Computed values

orthorhombic HfInSn (Cmcm)
functional: vdW-DF-cx
remark: doubtful: it includes the strain energy of another functional's geometry
ΔH$_f$: -0.26 eV per atom